The Mg-O pair (Mg_{C}–O_{C}) in C (Fd-3m) (charge +1, spin 3/2, about Cs symmetry, nucleus: C with 3 C at 1.49 to 1.50 Å and 1 Mg at 2.35 Å, with the most spin) was studied in DFT-HSE06 (remark: the ground state is unsure), where its smallest-magnitude principal value of the ¹³C hyperfine tensor equals 20.5 MHz, its principal ¹³C hyperfine coupling constant of intermediate magnitude equals 20.9 MHz, its largest-magnitude principal component of the carbon-13 HFC tensor equals 96.7 MHz and its core contribution to A_iso(¹³C) equals -30.2 MHz.
Within DFT-HSE06, the Be-O pair (Be_{Si}–Oᵢ) in 4H-CSi (4H polytype, charge -1, spin 1/2, on the quasi-cubic site of Si, about Cs symmetry, nucleus: C with 4 Si at 1.86 to 1.90 Å, 2.83 Å from the atom with the most spin, mean of 2 alike) is found to have a smallest-magnitude principal value of the ¹³C hyperfine tensor of 14.8 MHz, a principal ¹³C hyperfine coupling constant of intermediate magnitude of 15.0 MHz, a largest-magnitude principal component of the carbon-13 HFC tensor of 23.6 MHz and a core contribution to A_iso(¹³C) of -2.42 MHz.